{"formula": "Na₂Ba₂Te₃", "sg": "#199", "xc": "r2SCAN+rVV10", "density [g/cm^3]": 4.51, "cohesive energy per atom [eV/atom]": 3.58}
{"formula": "HfSn₂O₄", "sg": "#135", "xc": "r2SCAN+rVV10", "volume per atom [Å³/atom]": 16.9}